Computed values

monoclinic Zr$_{6}$CN$_{5}$ (space group #12), As-on-N substitution (site 2 of 3), 20% As substitution by r²SCAN -> DOS within ~0.4 eV of E$_{F}$ 0.278 states/eV per atom